First-principles data

With r2SCAN meta-GGA, we obtain for Er2ZrNi2 (R-3) a D$_{calc}$ of 8.93 g/cm3, an E$_{hull}$ (compound itself excluded from the hull) of 45 meV per atom and an electronic DOS g(E$_F$) of 1.05 per eV per atom. With r2SCAN meta-GGA, we obtain for Hf$_3$CO (No. 160) a D$_{calc}$ of 13.09 g/cm3, an E$_{hull}$ (compound itself excluded from the hull) of 63 meV per atom, a cohesive energy of the solid of 7.46 eV per atom and an electronic DOS g(E$_F$) of 0.26 per eV per atom.